Calculated properties

compound	symmetry	system	method	remark	surface energy [J/m²]	experiment
CeMgPd	P-62m	(30-31) surface	r2SCAN	-	1.10	-
MnP-type palladium monogermanide	Pnma	(101) surface	PBEsol	-	1.30	-
zinc-blende boron phosphide	F-43m	(331) surface	r2SCAN+rVV10	may be polar	2.64	-
LiTl2CuSe4	I-4	(213) surface	r2SCAN	-	0.41	-
Ti6TaRe2	C2/m	(11-3) surface	r2SCAN	-	2.37	-
La2AgIn3	P3m1	(10-13) surface	r2SCAN	-	0.95	-
BiAgBa	P63/mmc	(11-24) surface	r2SCAN	-	0.56	-
MgSnB2O6	R-3	(10-14) surface	r2SCAN	-	1.06	-
Ga13Rh4	C2/m	(001) surface	r2SCAN	-	0.80	-
Al2CTe	I-42d	(101) surface	r2SCAN+rVV10	may be polar	1.35	-
PbLa2O2	I4/mmm	(102) surface	r2SCAN	-	0.73	-
In2GeTe	I-42d	(102) surface	r2SCAN+rVV10	-	0.60	-
CdHgO2	C2/m	(010) surface	r2SCAN+rVV10	-	0.97	-
wurtzite zinc telluride	P63mc	(11-20) surface	r2SCAN+rVV10	-	0.40	ZnTe (F-43m): surface energy 0.56 J/m² ((110) face, fracture energy, fracture experiments)
K2BaMgP2O8	P-3m1	(01-11) surface	r2SCAN	-	0.67	-
rhombohedral perovskite AlBiO3	-	(11-20) surface	r2SCAN+rVV10	perhaps lowered by a distortion	1.54	-